Calculated properties

According to HSE06, Al-site Re in AlN (most stable geometry for each charge state) (remark: not checked against measurements) has an algebraically smallest eigenvalue of P_ij, the elastic dipole tensor, in the +2 charge state with E_F at the valence-band edge (positive if the crystal expands) of 2.2 eV, a middle eigenvalue of the elastic dipole tensor, charge state +2, E_F at the valence band maximum (positive for lattice expansion) of 2.2 eV and a maximum principal elastic dipole, charge +2, E_F − E_VBM = 0 (positive for expansion) of 13.7 eV. According to r²SCAN, the H–O complex (Hᵢ–Oᵢ) in beta-N₄Si₃ in P6₃/m, hexagonal (most stable geometry for each charge state) (remark: not checked against measurements) has an algebraically smallest eigenvalue of P_ij, the elastic dipole tensor, in the +1 charge state with E_F at the valence-band edge (positive if the crystal expands) of 3.3 eV, a middle eigenvalue of the elastic dipole tensor, charge state +1, E_F at the valence band maximum (positive for lattice expansion) of 3.6 eV and a maximum principal elastic dipole, charge +1, E_F − E_VBM = 0 (positive for expansion) of 9.1 eV. At the HSE06 level, an interstitial Br atom in sapphire (Al₂O₃) (in the lowest-energy configuration along its migration path) (remark: a rival form or path lies close; not checked against measurements) shows an algebraically smallest eigenvalue of P_ij, the elastic dipole tensor, in the +1 charge state with E_F at the valence-band edge (positive if the crystal expands) of 28.4 eV, a middle eigenvalue of the elastic dipole tensor, charge state +1, E_F at the valence band maximum (positive for lattice expansion) of 44.7 eV and a maximum principal elastic dipole, charge +1, E_F − E_VBM = 0 (positive for expansion) of 51.5 eV. At the DD-r²SCAN level, the N–vacancy complex (N(P)–V(P)) in GaP (most stable geometry for each charge state) (remark: not checked against measurements) shows an algebraically smallest eigenvalue of P_ij, the elastic dipole tensor, in the +1 charge state with E_F at the valence-band edge (positive if the crystal expands) of -22.6 eV, a middle eigenvalue of the elastic dipole tensor, charge state +1, E_F at the valence band maximum (positive for lattice expansion) of -14.8 eV and a maximum principal elastic dipole, charge +1, E_F − E_VBM = 0 (positive for expansion) of -9.0 eV. At the DD-r²SCAN level, Zn-site Li in OZn (most stable geometry for each charge state) (remark: not checked against measurements) shows an algebraically smallest eigenvalue of P_ij, the elastic dipole tensor, in the -1 charge state with E_F at the valence-band edge (positive if the crystal expands) of -3.7 eV, a middle eigenvalue of the elastic dipole tensor, charge state -1, E_F at the valence band maximum (positive for lattice expansion) of -3.7 eV and a maximum principal elastic dipole, charge -1, E_F − E_VBM = 0 (positive for expansion) of -3.2 eV. At the DD-r²SCAN level, Pd on Ga's site in beta-Ga2O3 in C2/m (in its lowest form at each charge) (remark: the supercell may bias an open shell's anisotropy; not checked against measurements) shows an algebraically smallest eigenvalue of P_ij, the elastic dipole tensor, in the -1 charge state with E_F at the valence-band edge (positive if the crystal expands) of 8.8 eV, a middle eigenvalue of the elastic dipole tensor, charge state -1, E_F at the valence band maximum (positive for lattice expansion) of 11.3 eV and a maximum principal elastic dipole, charge -1, E_F − E_VBM = 0 (positive for expansion) of 13.4 eV. According to r²SCAN, a vanadium substitutional complexed with a lattice vacancy in Al (in the lowest-energy configuration along its migration path) (remark: the same calculation in PBEsol missed its lab check) has a lowest eigenvalue of the elastic dipole tensor (positive for lattice expansion) of -4.9 eV, an intermediate eigenvalue of the elastic dipole tensor (positive for lattice expansion) of -3.9 eV and an elastic dipole tensor, max. principal value (> 0 for expansion) of -3.9 eV. At the DD-r²SCAN level, the O self-interstitial in hexagonal La₂O₃ in P3̄m1, trigonal (most stable geometry for each charge state) (remark: not checked against measurements) shows a lowest eigenvalue of the elastic dipole tensor in charge state 0 (positive for lattice expansion) of 6.4 eV, an intermediate eigenvalue of the elastic dipole tensor in charge state 0 (positive for lattice expansion) of 11.2 eV and a P_1 in the 0 charge state (elastic dipole principal values ordered P_1 ≥ P_2 ≥ P_3, positive for dilatation of the crystal) of 15.7 eV. At the DD-r²SCAN level, the vacancy–vacancy complex (V(O)–V(O)) in monoclinic O₂Zr (most stable geometry for each charge state) (remark: not checked against measurements) shows a lowest eigenvalue of the elastic dipole tensor in charge state 0 (positive for lattice expansion) of -4.2 eV, an intermediate eigenvalue of the elastic dipole tensor in charge state 0 (positive for lattice expansion) of 0.2 eV and a P_1 in the 0 charge state (elastic dipole principal values ordered P_1 ≥ P_2 ≥ P_3, positive for dilatation of the crystal) of 1.0 eV. At the PBEsol level, the B–vacancy complex (B(C)–V(C)) in diamond (C) (in the lowest-energy configuration along its migration path) (remark: the same calculation in r2SCAN missed its lab check) shows an algebraically smallest eigenvalue of P_ij, the elastic dipole tensor, in the -1 charge state with E_F at the valence-band edge (positive if the crystal expands) of -9.4 eV, a middle eigenvalue of the elastic dipole tensor, charge state -1, E_F at the valence band maximum (positive for lattice expansion) of 8.6 eV and a maximum principal elastic dipole, charge -1, E_F − E_VBM = 0 (positive for expansion) of 8.6 eV. According to PBEsol, an interstitial Au atom in monoclinic HfO₂ (in the lowest-energy configuration along its migration path) (remark: a rival form or path lies close; not checked against measurements) has an algebraically smallest eigenvalue of P_ij, the elastic dipole tensor, in the +3 charge state with E_F at the valence-band edge (positive if the crystal expands) of 9.7 eV, a middle eigenvalue of the elastic dipole tensor, charge state +3, E_F at the valence band maximum (positive for lattice expansion) of 17.2 eV and a maximum principal elastic dipole, charge +3, E_F − E_VBM = 0 (positive for expansion) of 22.9 eV. At the HSE06 level, N on Si's site next to Sn on Si's site in diamond cubic Si in Fd-3m (in its lowest form at each charge) shows an algebraically smallest eigenvalue of P_ij, the elastic dipole tensor, in the -1 charge state with E_F at the valence-band edge (positive if the crystal expands) of -14.4 eV, a middle eigenvalue of the elastic dipole tensor, charge state -1, E_F at the valence band maximum (positive for lattice expansion) of -14.4 eV and a maximum principal elastic dipole, charge -1, E_F − E_VBM = 0 (positive for expansion) of 3.9 eV. According to RPBE, Si on Ni's site in MnP-type NiSi in Pnma (remark: not checked against measurements) has a lowest eigenvalue of the elastic dipole tensor (positive for lattice expansion) of 3.4 eV, an intermediate eigenvalue of the elastic dipole tensor (positive for lattice expansion) of 5.5 eV and an elastic dipole tensor, max. principal value (> 0 for expansion) of 9.7 eV. At the DD-r²SCAN level, the F–N complex (F(O)–N(O)) in HfO₄Zr in Pc, monoclinic (atomically ordered alloy, global-minimum geometry for each charge state q) (remark: the supercell may bias an open shell's anisotropy; not checked against measurements) shows an algebraically smallest eigenvalue of P_ij, the elastic dipole tensor, in the -1 charge state with E_F at the valence-band edge (positive if the crystal expands) of 1.4 eV, a middle eigenvalue of the elastic dipole tensor, charge state -1, E_F at the valence band maximum (positive for lattice expansion) of 8.1 eV and a maximum principal elastic dipole, charge -1, E_F − E_VBM = 0 (positive for expansion) of 14.0 eV. According to HSE06, the As–vacancy complex (As(Ga)–V(Ga)) in AsGa (most stable geometry for each charge state) has an algebraically smallest eigenvalue of P_ij, the elastic dipole tensor, in the -2 charge state with E_F at the valence-band edge (positive if the crystal expands) of -5.6 eV, a middle eigenvalue of the elastic dipole tensor, charge state -2, E_F at the valence band maximum (positive for lattice expansion) of -4.5 eV and a maximum principal elastic dipole, charge -2, E_F − E_VBM = 0 (positive for expansion) of -3.7 eV. At the PBEsol level, an interstitial Pt atom in beta-CSi (in the lowest-energy configuration along its migration path) (remark: not checked against measurements) shows a lowest eigenvalue of the elastic dipole tensor in charge state 0 (positive for lattice expansion) of 19.4 eV, an intermediate eigenvalue of the elastic dipole tensor in charge state 0 (positive for lattice expansion) of 25.5 eV and a P_1 in the 0 charge state (elastic dipole principal values ordered P_1 ≥ P_2 ≥ P_3, positive for dilatation of the crystal) of 41.5 eV.